First-principles data

Task: estimate the MACE-MPA-0 (machine-learned potential) result for Br5Cs2IMo (I4mm).
Answer: mean atomic volume 39 Å³ per atom